Simulation summary

HSE06 gives the (110) facet of ThSi2-type YSi₂ (5.5 Å film) an electron work function of 3.89 eV. In the lab, YSi2 (phase not stated) shows a work function of 3.2 eV (thermionic emission).
r²SCAN+SOC gives a neutral interstitial N atom in TiNbZn₂ (space group P4/mmm) (32-atom cell, from the pure elements) a formation energy of -1.83 eV.
r2SCAN predicts that the (010) facet of Ti₂NbMo₃ (space group Amm2) (4.4 Å film) has a mean nearest-neighbour distance of 2.543 Å, a geometric slab thickness excluding atomic radii of 2.683 Å and a minimum atomic pair distance r_min of 2.532 Å.
M06-2X gives the neutral Se self-interstitial in Zn₆S₅Se (space group C222) (24-atom cell) a calculated largest energy gap near the Fermi level of 5.202 eV and a calculated energy gap between occupied and unoccupied states of 5.202 eV.
HSE06 predicts that Cd3ZnS3Se (space group Cm) has a calculated band-gap energy of 1.95 eV.
PBEsol predicts that Hf₅VNb₂Co₄ (space group I4/mmm) has a calculated band-gap energy of 0.00 eV.
r2SCAN gives Ag₄Cu (space group C2/m) a unit cell dimension a of 9.085 Å, a unit-cell parameter b of 3.923 Å and a lattice parameter c of 6.424 Å.
TM gives ScAuAg (space group I4mm) a density of states within about 0.2 eV of the Fermi energy of 0.373 states/eV per atom and a mean Fermi speed of 5.415 10⁵ m/s.
HSE06 predicts that a neutral Ta monovacancy (site 3 of 3) in Ta₅Cr (space group Cmmm) (24-atom cell) has a density of states within about 0.4 eV of the Fermi energy of 0.901 states/eV per atom.
r2SCAN gives the (001) facet of orthorhombic YFeO₃ (space group Pnma) (10.3 Å film) (remark: doubtful) a valence band maximum below the vacuum level of 4.32 eV.
PBEsol predicts that Mg2Cd3Se2Te3 (space group I-4m2) has an elastic stiffness c13 of 37.31 GPa, an elastic stiffness c33 of 52.47 GPa, an elastic stiffness c44 of 18.03 GPa, a Poisson's ratio from the Hill-averaged bulk and shear moduli of 0.360, an aggregate compressional wave velocity V_P of 3.507 km s⁻¹ and a transverse acoustic velocity v_T in polycrystalline form of 1.642 km s⁻¹.
r2SCAN gives a Na-on-Sn substitution in Sr₂SnO₄ (space group P4₂/ncm) (1 in 4) a unit cell dimension a of 5.831 Å, a lattice parameter c of 12.54 Å, an average of the 6 shortest interatomic distances from the doping site of 2.212 Å and a ΔV/V (per-atom volumes) of 2.321 %.